an adatom of C on free-standing monolayer 2H-MoS2
functional: HSE
most stable charge with Fermi level in mid gap: 0.00 e
highest stable charge: 1 e
lowest stable charge: 0.00 e

Mn_W-V_Se defect pair in a free-standing 2H-WSe₂ monolayer
functional: HSE
most stable charge with Fermi level in mid gap: 0.00 e
highest stable charge: 1 e
lowest stable charge: -1 e

Co substitutional at the W site of freestanding single-layer 2H-WS₂
functional: HSE
most stable charge with Fermi level in mid gap: 0.00 e
highest stable charge: 1 e
lowest stable charge: -1 e